Computed values

At the optB86b-vdW level, a parallel bilayer of WSe2 sliding from AbA BcB to AbA CaC stacking (under a vertical pressure of 8 GPa, sites lettered from the bottom, anions in capitals) (remark: not checked against measurements) shows a lattice constant (fixed at the monolayer value) of 3.297 Å, a change in the electrostatic potential step (top vacuum minus bottom vacuum) of 255.7 mV, a 2D switchable OOP polarization (half the absolute change in dipole moment per area) of 1.132 pC/m, a second-order 2D elastic constant C11 of a single sheet of 125.7 N/m and a second-order 2D elastic constant C12 of a single sheet of 22.8 N/m.
At the HSE06 level, N_O in amorphous In-Ga-Zn-O (In:Ga:Zn = 1:4:1) (at an O site originally bonded to Ga at 1.83 Å, Ga at 1.87 Å, In at 2.25 Å) (remark: a learned potential made the glass; not checked against measurements, and a related check on crystals missed; a single hole may be bound too weakly; one site in one model) shows an E_CBM - E(0/+) of 1.62 eV, an E_CBM - E(-/0) of 0.83 eV, an E(0/+) - E_VBM of 1.58 eV and an E(-/0) - E_VBM of 2.37 eV.
According to PBEsol with spin–orbit coupling + Landauer transport, the Σ89 (850)[001] symmetric tilt grain boundary in fcc Ir (remark: the same calculation in r2SCAN missed its lab check) has an ASR (area-specific resistance) of 0.536 fΩ m², a mean electron reflection probability of 51.1 % and an areal Landauer conductance of 0.9525 ×10¹⁵ S/m².
At the r2SCAN on r2SCAN+rVV10 geometries level, an isolated slab with 6 metal-atom layers built from bulk P21/c ZrO2 in the (100) orientation (with 2 NH3 taken up on each face per 28 Å² cell) (remark: not checked against measurements) shows a surface energy γ (mean of both faces, relative to the crystal and free NH3 at 0 K) of 0.46 J/m², a ΔE vs. bulk m-phase (P21/c) and free NH3 at 0 K of 132.4 meV per cation and a mean NH3 uptake energy per molecule, relative to the adsorbate-free film (negative if downhill) of -1.099 eV.
According to LDA, tetragonal P42/nmc ZrO2 with Y and V substituting 3.12% and 3.12% of the cations, respectively (stress-free, one quasi-random Zr30YVO64 cell) (remark: not checked against measurements) has a theoretical bandgap energy (counting any defect levels) of 2.60 eV.
According to r2SCAN, a pair made of an As atom occupying a N lattice site and the H interstitial in wurtzite GaN (charge -1, atom: Ga with 1 H at 1.61 Å, 3 N at 1.99 to 2.00 Å and 1 As at 2.30 Å, 1.6 Å from the defect) has a net Bader charge on Ga in the ground state of 1.44 e and a change in Ga Bader charge relative to the perfect crystal of -0.17 e.
According to rev-vdW-DF2//r2SCAN+rVV10, the reaction N-H* + MoCl5 → N-MoCl4* + HCl at a full inhibitor layer of 1,2,4-triazole (bound by triazole + NH2* → C2H2N3* + NH3; 3.4 per nm²), less one molecule per cell, on amorphous Si3N4 with 4.3 NH2 and 4.3 NH per nm² (1.16 nm² cell) (remark: not checked against measurements; its edge-sharing tetrahedra may be unusually reactive; one patch of a glass that a learned potential made; the slab has a lower form) has a ΔE, separated reactants → adsorbed products of -0.28 eV and a ΔEr for non-interacting reactants going to non-interacting products of -0.07 eV.
At the r2SCAN level, an O atom (bonded to 1 In, 1 Ga and 1 Zn at 1.85 to 2.12 Å) in amorphous InGaZnO4 of low density (5.24 g/cm³) (defect-free, quenched sample 5) (remark: such values missed their lab check; a learned potential made the glass) shows a ¹⁷O quadrupole coupling C_Q (eQV_zz/h) of 5.49 MHz and a quadrupolar asymmetry of 0.30.
At the LC-ωPBE-D3(BJ)/SMD//B3LYP-D4 with no outer waters level, the aqueous conversion of [RuF3(OH)(H2O)2]⁻ (octahedral, doublet) to [RuF3(OH)]⁻ (square planar, quartet) (balanced by liquid water) (remark: not checked against measurements) shows a standard free energy change ΔG° at 25 °C of 1.5 kJ/mol.
At the HSE06 level, S on O's site in Dy2O3 (space group Ia-3) (remark: an unsure finite-size correction; the host's gap may be too narrow; 4f levels left out) shows an E(4+/6+) - E_VBM of 0.94 eV and an E_CBM - E(4+/6+) of 4.54 eV.
According to HSE06, LiNi2Sn (space group Fm-3m, #225) (r2SCAN structure) (remark: the lattice has imaginary phonons at 295 K in one or more functionals) has a Fermi velocity averaged over the Fermi surface of 8.58 ×10⁵ m/s.
According to r2SCAN-D4//rev-vdW-DF2, solid W(iPr-amd)(C5Me5)(NtBu) (molecular crystal, space group Pnma, 4 formula units per primitive cell) (remark: the same calculation in rev-vdW-DF2 missed its lab check on differences between like compounds) has an E_sub (no ZPE or thermal corrections) of 113.7 kJ/mol, a ΔH_subl at 298 K (est., static energy less 2RT) of 108.7 kJ/mol and a D4 London dispersion contribution to the sublimation energy (no vibrations) of 82.1 kJ/mol.